* Al2SiO5 on GaN(0001), added Ge atom (bonded to 3 N at 2.02 to 2.06 Å; 0.6 Å into the GaN from the interface at the Ga face (0001) of GaN) at a Ga dangling bond (backed by three N) with Ge in place of the Ga (charge 0; 0.6 Å into the GaN from the interface at the Ga face (0001) of GaN) in a stack: HSE06 ΔSCF (remark: atoms' shifts narrowly missed their lab check; one small model of the interface) Ge 2p XPS chemical shift relative to the free GeH4 molecule (solid referred to the valence band edge of GaN, molecule to the vacuum level) -8.98 eV